First-principles data

When In₃Rh₂Sc₃ (#189) is calculated with PET-OMAD-S (machine-learned potential), the elastic constant C44 is 59.67 GPa, the Poisson's ratio from the Hill-averaged bulk and shear moduli is 0.279, the longitudinal sound speed in the polycrystalline material is 4.719 km s⁻¹, the shear sound speed (polycrystalline) is 2.611 km s⁻¹ and the elastic-constant Debye temperature T_D is 323.5 K.